amorphous Ge36Sn5Te59 was studied in r2SCAN+rVV10 (remark: a learned potential made the glass; this method failed its lab check; its conductivities tend to be low), where its 100 K thermal conductivity by the Allen-Feldman (AF) method equals 0.149 W m-1 K-1, its 150 K thermal conductivity by the Allen-Feldman (AF) method equals 0.155 W m-1 K-1, its 200 K thermal conductivity by the Allen-Feldman (AF) method equals 0.157 W m-1 K-1, its 250 K thermal conductivity by the Allen-Feldman (AF) method equals 0.158 W m-1 K-1, its 400 K thermal conductivity by the Allen-Feldman (AF) method equals 0.159 W m-1 K-1 and its 500 K thermal conductivity by the Allen-Feldman (AF) method equals 0.159 W m-1 K-1.
non-crystalline germanium-selenium-sulfur (30 at.% Ge, 30 at.% Se and 40 at.% S) was studied in r2SCAN+rVV10 (remark: a learned potential made the glass; this method failed its lab check; its conductivities tend to be low), where its 600 K thermal conductivity by the Allen-Feldman (AF) method equals 0.170 W m-1 K-1.
non-crystalline Si-Al-O-N (cation ratio Si:Al = 69:31, N/(N+O) = 0.65) was studied in r2SCAN+rVV10 (remark: a learned potential made the glass; this method failed its lab check; its conductivities tend to be low), where its 100 K thermal conductivity by the Allen-Feldman (AF) method equals 0.495 W m-1 K-1, its 150 K thermal conductivity by the Allen-Feldman (AF) method equals 0.796 W m-1 K-1, its 200 K thermal conductivity by the Allen-Feldman (AF) method equals 1.03 W m-1 K-1, its 250 K thermal conductivity by the Allen-Feldman (AF) method equals 1.20 W m-1 K-1, its 400 K thermal conductivity by the Allen-Feldman (AF) method equals 1.50 W m-1 K-1 and its 500 K thermal conductivity by the Allen-Feldman (AF) method equals 1.61 W m-1 K-1.
non-crystalline Ca0.4Al0.38Si0.22Ox was studied in r2SCAN+rVV10 (remark: a learned potential made the glass; this method failed its lab check; its conductivities tend to be low), where its 600 K thermal conductivity by the Allen-Feldman (AF) method equals 1.10 W m-1 K-1.
Within r2SCAN+rVV10, non-crystalline Ge–Te (28 at.% Ge and 72 at.% Te) (remark: a learned potential made the glass; this method failed its lab check; its conductivities tend to be low) is found to have a 100 K thermal conductivity by the Allen-Feldman (AF) method of 0.126 W m-1 K-1, a 150 K thermal conductivity by the Allen-Feldman (AF) method of 0.130 W m-1 K-1, a 200 K thermal conductivity by the Allen-Feldman (AF) method of 0.132 W m-1 K-1, a 250 K thermal conductivity by the Allen-Feldman (AF) method of 0.132 W m-1 K-1, a 400 K thermal conductivity by the Allen-Feldman (AF) method of 0.133 W m-1 K-1 and a 500 K thermal conductivity by the Allen-Feldman (AF) method of 0.134 W m-1 K-1.
non-crystalline Si–Se (38 at.% Si and 62 at.% Se) was studied in r2SCAN+rVV10 (remark: a learned potential made the glass; this method failed its lab check; its conductivities tend to be low), where its 600 K thermal conductivity by the Allen-Feldman (AF) method equals 0.183 W m-1 K-1.
non-crystalline Si-La-Al-O-N (cation ratio Si:La:Al = 67:28:5, N/(N+O) = 0.19) was studied in r2SCAN+rVV10 (remark: a learned potential made the glass; this method failed its lab check; its conductivities tend to be low), where its 600 K thermal conductivity by the Allen-Feldman (AF) method equals 0.839 W m-1 K-1.
Within r2SCAN+rVV10, non-crystalline Zn0.56Ga0.26Sn0.18Ox (remark: a learned potential made the glass; this method failed its lab check; its conductivities tend to be low) is found to have a 100 K thermal conductivity by the Allen-Feldman (AF) method of 0.473 W m-1 K-1, a 150 K thermal conductivity by the Allen-Feldman (AF) method of 0.622 W m-1 K-1, a 200 K thermal conductivity by the Allen-Feldman (AF) method of 0.721 W m-1 K-1, a 250 K thermal conductivity by the Allen-Feldman (AF) method of 0.789 W m-1 K-1, a 400 K thermal conductivity by the Allen-Feldman (AF) method of 0.893 W m-1 K-1 and a 500 K thermal conductivity by the Allen-Feldman (AF) method of 0.924 W m-1 K-1.
non-crystalline C:H (43 at.% H, 1.825 g/cc) was studied in r2SCAN+rVV10 (remark: a learned potential made the glass; this method failed its lab check; its conductivities tend to be low), where its 600 K thermal conductivity by the Allen-Feldman (AF) method equals 1.33 W m-1 K-1.
non-crystalline Si-Ca-O-N (cation ratio Si:Ca = 80:20, N/(N+O) = 0.52) was studied in r2SCAN+rVV10 (remark: a learned potential made the glass; this method failed its lab check; its conductivities tend to be low), where its 100 K thermal conductivity by the Allen-Feldman (AF) method equals 0.433 W m-1 K-1, its 150 K thermal conductivity by the Allen-Feldman (AF) method equals 0.651 W m-1 K-1, its 200 K thermal conductivity by the Allen-Feldman (AF) method equals 0.811 W m-1 K-1, its 250 K thermal conductivity by the Allen-Feldman (AF) method equals 0.930 W m-1 K-1, its 400 K thermal conductivity by the Allen-Feldman (AF) method equals 1.14 W m-1 K-1 and its 500 K thermal conductivity by the Allen-Feldman (AF) method equals 1.21 W m-1 K-1.
non-crystalline Si-Zr-O-N (cation ratio Si:Zr = 84:16, N/(N+O) = 0.29) was studied in r2SCAN+rVV10 (remark: a learned potential made the glass; this method failed its lab check; its conductivities tend to be low), where its 600 K thermal conductivity by the Allen-Feldman (AF) method equals 1.10 W m-1 K-1.
amorphous Ti74Nb20Ta6 oxide was studied in r2SCAN+rVV10 (remark: a learned potential made the glass; this method failed its lab check; its conductivities tend to be low), where its 600 K thermal conductivity by the Allen-Feldman (AF) method equals 1.30 W m-1 K-1.
Within r2SCAN+rVV10, non-crystalline ZrLaOx (Zr:La = 76:24) (remark: a learned potential made the glass; this method failed its lab check; its conductivities tend to be low) is found to have a 100 K thermal conductivity by the Allen-Feldman (AF) method of 0.448 W m-1 K-1, a 150 K thermal conductivity by the Allen-Feldman (AF) method of 0.631 W m-1 K-1, a 200 K thermal conductivity by the Allen-Feldman (AF) method of 0.761 W m-1 K-1, a 250 K thermal conductivity by the Allen-Feldman (AF) method of 0.851 W m-1 K-1, a 400 K thermal conductivity by the Allen-Feldman (AF) method of 0.987 W m-1 K-1 and a 500 K thermal conductivity by the Allen-Feldman (AF) method of 1.03 W m-1 K-1.
non-crystalline AlBaOx (Al:Ba = 79:21) was studied in r2SCAN+rVV10 (remark: a learned potential made the glass; this method failed its lab check; its conductivities tend to be low), where its 600 K thermal conductivity by the Allen-Feldman (AF) method equals 1.05 W m-1 K-1.
amorphous Zn67Ga26In7 oxide was studied in r2SCAN+rVV10 (remark: a learned potential made the glass; this method failed its lab check; its conductivities tend to be low), where its 600 K thermal conductivity by the Allen-Feldman (AF) method equals 0.849 W m-1 K-1.
amorphous Al71Si15Ca14 oxide was studied in r2SCAN+rVV10 (remark: a learned potential made the glass; this method failed its lab check; its conductivities tend to be low), where its 600 K thermal conductivity by the Allen-Feldman (AF) method equals 1.43 W m-1 K-1.
Within r2SCAN+rVV10, non-crystalline Ge–Se (32 at.% Ge and 68 at.% Se) (remark: a learned potential made the glass; this method failed its lab check; its conductivities tend to be low) is found to have a 100 K thermal conductivity by the Allen-Feldman (AF) method of 0.131 W m-1 K-1, a 150 K thermal conductivity by the Allen-Feldman (AF) method of 0.142 W m-1 K-1, a 200 K thermal conductivity by the Allen-Feldman (AF) method of 0.147 W m-1 K-1, a 250 K thermal conductivity by the Allen-Feldman (AF) method of 0.150 W m-1 K-1, a 400 K thermal conductivity by the Allen-Feldman (AF) method of 0.153 W m-1 K-1 and a 500 K thermal conductivity by the Allen-Feldman (AF) method of 0.154 W m-1 K-1.
Within r2SCAN+rVV10, non-crystalline Ge–Te–Se (31 at.% Ge, 17 at.% Te and 52 at.% Se) (remark: a learned potential made the glass; this method failed its lab check; its conductivities tend to be low) is found to have a 100 K thermal conductivity by the Allen-Feldman (AF) method of 0.125 W m-1 K-1, a 150 K thermal conductivity by the Allen-Feldman (AF) method of 0.133 W m-1 K-1, a 200 K thermal conductivity by the Allen-Feldman (AF) method of 0.136 W m-1 K-1, a 250 K thermal conductivity by the Allen-Feldman (AF) method of 0.138 W m-1 K-1, a 400 K thermal conductivity by the Allen-Feldman (AF) method of 0.140 W m-1 K-1 and a 500 K thermal conductivity by the Allen-Feldman (AF) method of 0.141 W m-1 K-1.
amorphous Y39Hf38La23 oxynitride with 45% N was studied in r2SCAN+rVV10 (remark: a learned potential made the glass; this method failed its lab check; its conductivities tend to be low), where its 600 K thermal conductivity by the Allen-Feldman (AF) method equals 0.835 W m-1 K-1.
Within r2SCAN+rVV10, non-crystalline La0.74Al0.15Zr0.06Hf0.05Ox (remark: a learned potential made the glass; this method failed its lab check; its conductivities tend to be low) is found to have a 600 K thermal conductivity by the Allen-Feldman (AF) method of 0.825 W m-1 K-1.
non-crystalline InSiOx (In:Si = 82:18) was studied in r2SCAN+rVV10 (remark: a learned potential made the glass; this method failed its lab check; its conductivities tend to be low), where its 100 K thermal conductivity by the Allen-Feldman (AF) method equals 0.400 W m-1 K-1, its 150 K thermal conductivity by the Allen-Feldman (AF) method equals 0.513 W m-1 K-1, its 200 K thermal conductivity by the Allen-Feldman (AF) method equals 0.588 W m-1 K-1, its 250 K thermal conductivity by the Allen-Feldman (AF) method equals 0.639 W m-1 K-1, its 400 K thermal conductivity by the Allen-Feldman (AF) method equals 0.716 W m-1 K-1 and its 500 K thermal conductivity by the Allen-Feldman (AF) method equals 0.740 W m-1 K-1.
Within r2SCAN+rVV10, amorphous As18P9Se52Te21 (remark: a learned potential made the glass; this method failed its lab check; its conductivities tend to be low) is found to have a 600 K thermal conductivity by the Allen-Feldman (AF) method of 0.138 W m-1 K-1.
Within r2SCAN+rVV10, amorphous Si83Ca17 oxide (remark: a learned potential made the glass; this method failed its lab check; its conductivities tend to be low) is found to have a 100 K thermal conductivity by the Allen-Feldman (AF) method of 0.449 W m-1 K-1, a 150 K thermal conductivity by the Allen-Feldman (AF) method of 0.616 W m-1 K-1, a 200 K thermal conductivity by the Allen-Feldman (AF) method of 0.730 W m-1 K-1, a 250 K thermal conductivity by the Allen-Feldman (AF) method of 0.812 W m-1 K-1, a 400 K thermal conductivity by the Allen-Feldman (AF) method of 0.957 W m-1 K-1 and a 500 K thermal conductivity by the Allen-Feldman (AF) method of 1.01 W m-1 K-1.
non-crystalline Ge–Sb–Se (10 at.% Ge, 24 at.% Sb and 66 at.% Se) was studied in r2SCAN+rVV10 (remark: a learned potential made the glass; this method failed its lab check; its conductivities tend to be low), where its 600 K thermal conductivity by the Allen-Feldman (AF) method equals 0.149 W m-1 K-1.
Within r2SCAN+rVV10, amorphous B68H27N5 at 1.881 g/cm³ (remark: a learned potential made the glass; the alloy has partly unmixed; this method failed its lab check; its conductivities tend to be low) is found to have a 100 K thermal conductivity by the Allen-Feldman (AF) method of 0.329 W m-1 K-1, a 150 K thermal conductivity by the Allen-Feldman (AF) method of 0.522 W m-1 K-1, a 200 K thermal conductivity by the Allen-Feldman (AF) method of 0.688 W m-1 K-1, a 250 K thermal conductivity by the Allen-Feldman (AF) method of 0.824 W m-1 K-1, a 400 K thermal conductivity by the Allen-Feldman (AF) method of 1.08 W m-1 K-1 and a 500 K thermal conductivity by the Allen-Feldman (AF) method of 1.18 W m-1 K-1.
non-crystalline ZrTiOx (Zr:Ti = 56:44) was studied in r2SCAN+rVV10 (remark: a learned potential made the glass; this method failed its lab check; its conductivities tend to be low), where its 600 K thermal conductivity by the Allen-Feldman (AF) method equals 1.29 W m-1 K-1.
non-crystalline Si-O-N (N/(N+O) = 0.59) was studied in r2SCAN+rVV10 (remark: a learned potential made the glass; this method failed its lab check; its conductivities tend to be low), where its 100 K thermal conductivity by the Allen-Feldman (AF) method equals 0.457 W m-1 K-1, its 150 K thermal conductivity by the Allen-Feldman (AF) method equals 0.719 W m-1 K-1, its 200 K thermal conductivity by the Allen-Feldman (AF) method equals 0.920 W m-1 K-1, its 250 K thermal conductivity by the Allen-Feldman (AF) method equals 1.07 W m-1 K-1, its 400 K thermal conductivity by the Allen-Feldman (AF) method equals 1.34 W m-1 K-1 and its 500 K thermal conductivity by the Allen-Feldman (AF) method equals 1.44 W m-1 K-1.
Within r2SCAN+rVV10, non-crystalline Si0.929N0.071:H (16 at.% H, 2.285 g/cc) (remark: a learned potential made the glass; this method failed its lab check; its conductivities tend to be low) is found to have a 600 K thermal conductivity by the Allen-Feldman (AF) method of 0.715 W m-1 K-1.
non-crystalline Si0.5Al0.29Hf0.21Ox was studied in r2SCAN+rVV10 (remark: a learned potential made the glass; this method failed its lab check; its conductivities tend to be low), where its 600 K thermal conductivity by the Allen-Feldman (AF) method equals 0.916 W m-1 K-1.
non-crystalline Ge–S (27 at.% Ge and 73 at.% S) was studied in r2SCAN+rVV10 (remark: a learned potential made the glass; this method failed its lab check; its conductivities tend to be low), where its 100 K thermal conductivity by the Allen-Feldman (AF) method equals 0.140 W m-1 K-1, its 150 K thermal conductivity by the Allen-Feldman (AF) method equals 0.158 W m-1 K-1, its 200 K thermal conductivity by the Allen-Feldman (AF) method equals 0.168 W m-1 K-1, its 250 K thermal conductivity by the Allen-Feldman (AF) method equals 0.174 W m-1 K-1, its 400 K thermal conductivity by the Allen-Feldman (AF) method equals 0.182 W m-1 K-1 and its 500 K thermal conductivity by the Allen-Feldman (AF) method equals 0.184 W m-1 K-1.
Within r2SCAN+rVV10, non-crystalline Al0.73Zr0.1Si0.09Li0.08Ox (remark: a learned potential made the glass; this method failed its lab check; its conductivities tend to be low) is found to have a 600 K thermal conductivity by the Allen-Feldman (AF) method of 1.57 W m-1 K-1.
non-crystalline Si0.375C0.513N0.113:H (20 at.% H, 2.098 g/cc) was studied in r2SCAN+rVV10 (remark: a learned potential made the glass; this method failed its lab check; its conductivities tend to be low), where its 600 K thermal conductivity by the Allen-Feldman (AF) method equals 0.942 W m-1 K-1.